Computed values

Within r²SCAN+rVV10, an isolated slab with 8 metal-atom layers built from bulk P21/c ZrO2 in the (-101) orientation (2 O per face in a 35 Å² surface unit cell, each replaced with 2 F) (remark: not checked against measurements) is found to have a surface stress f along the 5.23 Å cell axis (f > 0 for tension) of -1.32 N/m, a surface stress σs perpendicular to the 5.23 Å cell vector (negative if compressive) of 0.70 N/m and a magnitude of the shear component of the surface stress along the 5.23 Å axis of 0.01 N/m.